Computed values

Sc3Sb2Se in Immm (-3.6% [100] uniaxial strain) was studied in PET-OMAD-S (machine-learned potential), where its elastic strain energy equals 7.823 meV per atom and its σ (uniaxial, tension positive) equals -2.998 GPa.
K2ScSbTe3S in Pm (under uniaxial strain of +2.4% in the [001] direction, other dimensions fixed) was studied in r2SCAN, where its elastic strain energy equals 2.764 meV per atom and its σ (uniaxial, tension positive) equals 1.125 GPa.
Within rigid-ion Morse (force field), MgAl2SnO6 in R3 (+1.5% biaxial strain in the (0001) plane) is found to have an elastic strain energy of 6.063 meV per atom and a mean in-plane normal stress in the tension-positive convention of 6.514 GPa.
Within PBEsol, Ca4AsSeSCl in I-4m2 (+1% [100] uniaxial strain) is found to have an elastic strain energy of 0.822 meV per atom and a σ (uniaxial, tension positive) of 1.061 GPa.